Task: estimate the TM result for the neutral Rh vacancy (V_{Rh}) in ordered W0.5Mo0.5Rh (I4/mmm) (cell size N_atoms = 32).
Answer: DOS within ~0.4 eV of E_F 0.683 states/eV per atom

Q: What does HSE06 give for the neutral Ge vacancy (V_{Ge}) (site 6 of 6) in SnSi6CGe6 (P1) (cell size N_atoms = 28)?
A: The DOS within ~0.4 eV of E_F is 0.152 states/eV per atom.

Q: What does LDA give for Y4Zn3Al (Pmmm)?
A: The DOS within ~0.4 eV of E_F is 0.822 states/eV per atom.

Q: What does AM05 give for S at the C position (S_{C}) in cubic Ti2C (doped with 25% sulfur)?
A: The DOS within ~0.4 eV of E_F is 0.805 states/eV per atom.

Task: estimate the HSE06 result for Al at the B position (Al_{B}) (3-fold site) in Ti3B4 (C2/m) (site fraction 1/20).
Answer: DOS within ~0.4 eV of E_F 0.250 states/eV per atom

Task: estimate the LDA result for V4Mo3 (R-3m).
Answer: DOS within ~0.4 eV of E_F 0.957 states/eV per atom

Task: estimate the BEEF-vdW result for Cu2ZnGeS2Te2 (Fmm2).
Answer: DOS within ~0.4 eV of E_F 0.154 states/eV per atom

Q: What does SG4 give for Ga at the Zn position (Ga_{Zn}) (4-fold site) in Ba2MgZn3Si4 (P-4m2) (site fraction 1/12)?
A: The DOS within ~0.4 eV of E_F is 0.244 states/eV per atom.